Calculated properties

1. In2AlAs3 [P3m1], -3.6% strain applied along the [11-20] axis: optB86b-vdW energy relative to the unstrained cell 8.780 meV/atom, uniaxial stress, positive in tension -2.936 GPa